First-principles data

CsVS3 (110) in P-1, 9.9 Å film; GGA-PBEsol; electron affinity χ: 3.76 eV